Computed values

alpha-quartz SiO2 [P3221], C on O's site next to interstitial Li, net spin 2 μB at charge +1 and 1 μB at charge 0, in a metastable form at charge +1
functional: HSE06 hybrid DFT
remark: the pair isn't bound at some charges
mass-weighted displacement ΔQ between the charge states (+1/0): 1.95 amu^½ Å
largest displacement of an atom between the charge states (+1/0): 0.21 Å

Al3Li [Pm-3m, cubic], complex formed by a C interstitial defect and a missing Al atom, in a hole beside the vacant site
functional: r²SCAN + defect scattering theory
remark: not checked against measurements
residual resistivity in the dilute limit: 11.8 μΩ cm per at.%

zinc-blende gallium(III) arsenide [F-43m, cubic], O atom occupying an As lattice site, overall spin moment 1 μB when the defect charge is 0, 0 μB when it is -1
functional: DD-r²SCAN
remark: one charge is never the lowest (negative U); such values missed their lab check
relaxation energy (charge -1, from the geometry of charge 0): 0.52 eV

intermediate of the gas-phase reaction Ru(cyclo[CHCHCHCHN])(EtCp) + Si(OH)3(Si(OH)3) → Ru(cyclo[CHCHCHCHN])(Si(OH)3) + Si(OH)3(cyclo[C(CH2CH3)CHCHCHCH]), singlet, whose only reacting bonds are the old Ru-C and the new Ru-Si; second reactant: a molecular model of an oxygen vacancy, which is an Si-Si bond; surface modeled: silica
functional: ωB97X-D3(BJ)
entropy at 298 K and 1 bar relative to the separated reactants: -218.1 J/(mol K)
Ru-Si distance (additional bond between the two reactants): 2.34 Å
Ru-Si Mayer bond order (additional bond between the two reactants): 0.85
total Hirshfeld charge on the first reactant's atoms: 0.31 e

amorphous In-Ga-Zn oxide (In:Ga:Zn = 5:1:6), O atom (bonded to 1 Ga and 2 Zn; 3.01 Å from the defect) at interstitial H (charge -1; as a hydroxyl; nearest metals Zn at 2.6 Å, In at 2.7 Å, Ga at 2.8 Å, In at 2.9 Å and In at 2.9 Å)
functional: LAK on r²SCAN geometries
remark: such values missed their lab check; a learned potential made the glass; it may ionize in a larger cell; metals trap two of the electrons, and in HSE06 such forms are almost never as stable as charge +1
quadrupole coupling C_Q of ¹⁷O: 2.91 MHz

a shorted capacitor of polar (Pca21) ZrO2 (001) between W(110) electrodes, 8 cation planes thick, bcc W strained to fit the film, abrupt single-domain model, polarization counted from cubic fluorite, with 1/2 O removed for each outermost cation at its top interface, polarized toward the top interface
functional: TASK on r²SCAN+rVV10 geometries
remark: not checked against measurements
out-of-plane electric field in the film (negative if it opposes the polarization): -1.2 MV/cm

an extra Ni atom in amorphous Y2O3, charge +1, Fermi level at mid-gap, mean over cells' lowest sites
functional: r2SCAN meta-GGA
remark: not checked against measurements; a learned potential made the glass; the glass settled further in some cells
solution energy (against bulk Ni): 0.92 eV
solution energy (against a free Ni atom): -3.67 eV

supported Zn_3 cluster on bare β-phase Si3N4(0001), most favorable lying-down configuration
functional: r²SCAN+rVV10
remark: the surface is metastable, as it has a lower form
shortest Zn-Zn distance within the cluster: 2.60 Å
shortest distance to a surface N atom: 1.92 Å
net Bader charge on the cluster: 1.24 e
net Hirshfeld spin moment on the cluster: 0.0 μB
adhesion energy against the free cluster frozen in this shape (positive if bound): 6.54 eV

KNbO3(001) thin-film capacitor (polar tetragonal P4mm phase) with Co-terminated CoAl(001) electrodes at zero bias (short circuit), 16 cation planes thick, ending in NbO2 below and KO above, CsCl-type CoAl strained to fit the film, abrupt single-domain model, polarized toward the top interface, reached by spontaneous reversal from the opposite polarity, planes counted from the interface that the polarization points away from
functional: r²SCAN+rVV10
remark: not checked against measurements
out-of-plane polar cation-anion offset in cation plane 7: 0.13 Å
out-of-plane polar cation-anion offset in cation plane 8: 0.08 Å
out-of-plane polar cation-anion offset in cation plane 9: 0.13 Å
out-of-plane polar cation-anion offset in cation plane 10: 0.08 Å
out-of-plane polar cation-anion offset in cation plane 11: 0.13 Å
out-of-plane polar cation-anion offset in cation plane 12: 0.08 Å

amorphous InGaZnO_x (In/Ga/Zn molar ratio 3/1/1), O atom (bonded to 3 In and 1 Zn; 3.87 Å from the defect) at an O vacancy with one H 2.7 Å away (charge -1; as H on metal; the missing O was bonded to 4 In; the metals nearest to the vacant site are In at 1.9 Å, In at 2.3 Å, In at 2.6 Å, In at 2.7 Å and In at 2.8 Å)
functional: HSE06 on r²SCAN geometries
remark: such values missed their lab check; a learned potential made the glass; it may ionize in a larger cell; metals trap two of the electrons, and in HSE06 such forms are almost never as stable as charge +1
quadrupole coupling C_Q of ¹⁷O: 3.95 MHz

single O vacancy near where noncrystalline Al2O3 meets the (001) face of SnO, 0.8 Å from interface 2 in a-Al2O3, coordinated by 2 Al
functional: HISS
remark: one site in one model; includes a wider rearrangement of the stack; not converged with the cell's size; a lower structure may be missing; the same calculation in HSE06 missed its lab check
transition level above valence band of SnO (+2/0): 0.08 eV

CuCl surface with (110) orientation, reaction Cu* + Cl* + iPrOH(g) → Cu vacancy + Cu(OiPr)(g) + HCl(g) at a top Cu atom (originally bonded to 3 Cl), surface area of 1.60 nm² per cell
functional: RPBE//r²SCAN+rVV10
remark: r2SCAN+rVV10 missed its lab check on which materials etch; the whole slab distorted, so it may not be the real surface
overall reaction energy per atom removed: 2.82 eV

β-Ga2O3 [C2/m], Ca on Ga's site next to Fe on Ga's site, charge +1, spin 3/2, on the Ga site with 6 O at a mean 2.00 Å and the Ga site with 6 O at a mean 2.00 Å, about C1 symmetry, nucleus: Ca with 6 O at 2.14 to 2.35 Å, part of the defect, 3.13 Å from the atom with the most spin
functional: r²SCAN on HSE06 geometries
remark: the ground state is unsure
quadrupole coupling eQVzz/h of ⁴³Ca: -4.24 MHz
net spin on the atom (in its Voronoi cell): 0.004 electrons

cubic zinc telluride, In atom occupying a Zn lattice site, charge state +1, free-carrier scattering neglected, defect concentration 1 × 10²⁰ cm⁻³
functional: PBEsol (partly with r²SCAN force constants) + T-matrix and Boltzmann transport
remark: the same calculation in r2SCAN missed its lab check on dopants that give free carriers; the defect's scattering is probably a little low; the change in the bonds probably reaches beyond the atoms calculated
reduction of the lattice thermal conductivity at 300 K: 16 %
added thermal resistivity at 300 K: 8.9 m K/kW

the gas-phase dissociative ionization e⁻ + IrCp(CO) → IrCp⁺ + CO + 2 e⁻
functional: CCSD(T)//ωB97X-D3(BJ)
remark: not checked against measurements; a ground state's spin is unsure
thermochemical threshold energy at 0 K: 9.29 eV

gaseous Ir(SiH3)(CO)3, name: tricarbonyl(silyl)iridium
functional: binary-encounter-Bethe (BEB) theory on G0W0 levels//ωB97X-D3(BJ)
remark: not checked against measurements
total electron-impact ionization cross section at 70 eV: 20.0 Å²
total electron-impact ionization cross section at 100 eV: 19.6 Å²
total electron-impact ionization cross section at 200 eV: 16.0 Å²
total electron-impact ionization cross section at 500 eV: 9.58 Å²
total electron-impact ionization cross section at 1000 eV: 5.87 Å²